ωB97X-D3(BJ) predicts that the gas-phase oxidative addition WCp2 + GeH4 → WH(GeH3)Cp2 has a Ge–H distance in the product (broken bond) of 2.61 Å, a product Mayer bond order for the broken germanium–hydrogen bond of 0.00, a length of the newly formed W–Ge bond in the product of 2.58 Å, a Mayer's bond order for the new tungsten-germanium bond in the reaction product of 0.94, a length of the newly formed W–H bond in the product of 1.70 Å and a Mayer's bond order for the new tungsten-hydrogen bond in the reaction product of 0.86.
B3LYP-D4/C-PCM predicts that the transition state in the aqueous oxidation of the Ge-H bond of Ge(SiH3)3-H (a cluster model of SiGe) by ClO⁻ (3 further explicit waters, etchant at 1 mol/L, one-step oxidation; at this point: Ge-O forms, H-O forms, Ge-H breaks and O-Cl breaks) has a d(Ge–H) for the bond to the leaving group of 1.646 Å, a magnitude of the unstable-mode frequency of 612 1/cm, a bond-forming Ge–O distance of 2.964 Å and an angle θ between the incipient bond and the bond to the leaving group (LG) of 0 degrees.